Task: estimate the rev-vdW-DF2 result for the band of the O-H stretch of OH bonded to La and Si (one mode per cell) at the reacting site after the step La-O-H* + HfCl4 → La-O-HfCl3* + HCl (earlier: LaCp3 binds at O-H and loses Cp as CpH, then H2O replaces the grafted group's Cp with OH, releasing CpH (twice)) on low-cristobalite SiO<sub>2</sub>(101) (single-silanol coverage: 4.9 nm⁻²) (1.6 nm² cell) (remark: the product may have lower forms).
Answer: mean length of the stretching bonds 0.975 Å